First-principles data

| Crystal | System | Method | net Bader charge on the reacting Ir atom at the saddle point [e] | net Bader charge on the reacting N atom at the saddle point [e] | net Bader charge on the reacting F atom at the saddle point [e] |
|---|---|---|---|---|---|
| bare iridium (111) facet | etch step NF3(g) → F (on 1 Ir) + NF2 (on 1 Ir) (NF3 breaking its N-F bond), A = 1.02 nm² per surface cell | r2SCAN+rVV10 | 0.01 | 0.59 | -0.37 |